Simulation summary

TiIr7 (Fm-3m); HSEsol; volume: 13.8 Å³/atom